Simulation summary

GeSi5C6 in P3m1 | CHGNet 0.3.0 (machine-learned potential) | volume 10.8 Å³ per atom
CaMn2Ga2 in I4/mmm | PBE | volume 18.4 Å³ per atom